Simulation summary

r2SCAN+rVV10 run on Rb2PtBr5 (I4/mmm) finished: magnetic moment = 0.00 Bohr magnetons per atom